DFT results

AM05 gives monoclinic Ga3AlAs4 (Cc, No. 9) (remark: doubtful: it includes the strain energy of another functional's geometry) an energy relative to the Pm order of -0.042 meV/atom.